* decomposition of surface-bound CHCO to surface-bound CHC and oxygen adatom on Rh(100): harmonic transition-state theory on rev-vdW-DF2 (remark: this method missed its lab check on barriers) log10 of the forward rate constant in s⁻¹ (200 °C) -6.0, log10 of the forward rate constant in s⁻¹ (300 °C) -2.7, log10 of the forward rate constant in s⁻¹ (400 °C) -0.5, log10 of the backward rate constant in s⁻¹ (300 °C, per site at unit coverages) -4.1
* CH₃CH₂OH* → CH₂CH₂OH* + H* on Cp-precovered Ru(0001) (1.9 Cp/nm²), lateral cell area: 1.59 nm²: harmonic transition-state theory on r2SCAN+rVV10//rev-vdW-DF2 (remark: the same calculation in rev-vdW-DF2 missed its lab check on clean surfaces' barriers) log10 of the forward rate constant in s⁻¹ (200 °C) 6.1, log10 of the forward rate constant in s⁻¹ (300 °C) 7.2, log10 of the forward rate constant in s⁻¹ (400 °C) 7.9, log10 of the backward rate constant in s⁻¹ (300 °C, per site at unit coverages) 3.9
* the reaction Ir(cod)(Cp)* → Ir(cod)* + (Cp)* on Ir(211) precovered with 7.7 O per nm², 1.82 nm² cell, cod: 1,5-cyclooctadiene: harmonic transition-state theory on rev-vdW-DF2 (remark: this method missed its lab check on clean surfaces' barriers; DFT didn't follow the whole path; may be too fast, as any rise to the separated fragments isn't counted) log10 of the forward rate constant in s⁻¹ (200 °C) 2.3, log10 of the forward rate constant in s⁻¹ (300 °C) 4.1, log10 of the forward rate constant in s⁻¹ (400 °C) 5.4